Cu3Fr3As2 (R-3m), neutral As-site vacancy (V_As), 32-atom supercell, referenced to the pure elements by GGA-PBEsol => formation energy 2.50 eV
Al6GaYN8 (P-42m), neutral Al-site vacancy (V_Al) (site 1 of 3), 32-atom supercell, referenced to the pure elements by r2SCAN+D3(BJ)-ATM (remark: doubtful: it includes the strain energy of another functional's geometry) => formation energy 7.91 eV
Sc6In2N (Fm-3m), neutral H interstitial, 36-atom cell, from the pure elements by optPBE-vdW (remark: doubtful: it includes the strain energy of another functional's geometry) => formation energy -0.70 eV
Al2In3NP4 (Cm), neutral Li in an interstitial position (Li_i), 30-atom supercell, referenced to the pure elements by PET-OMat-S (machine-learned potential) => formation energy -0.55 eV